First-principles data

| crystal | system | method | remark | transition level above valence band of In0.5Ga0.5As (-1/-2) [eV] |
|---|---|---|---|---|
| an As dangling bond (backed by one As, one Ga and one In) with added OH near the interface of Al2O3 on As-terminated In0.5Ga0.5As(001) | 1.3 Å into the In0.5Ga0.5As from interface 2, the lower As-terminated (001) face of In0.5Ga0.5As against Al2O3 | HISS | one site in one model; one charge is only metastable; a lower structure may be missing; the passivant doesn't stay bonded at the defect; the defect moves or rebonds away from this site; its depth differs with its charge; the same calculation in HSE06 missed its lab check | -0.23 |